Computed values

| compound | symmetry | system | method | remark | energy per atom referenced to the Amm2-ordered phase with 0% unlike pairs [meV atom⁻¹] |
|---|---|---|---|---|---|
| ordered Ti₃Te₀.₅S₀.₅ | Amm2 | ordered Amm2 structure with 67% unlike-atom pairs | MS1 | doubtful: it includes the strain energy of another functional's geometry | 9.035 |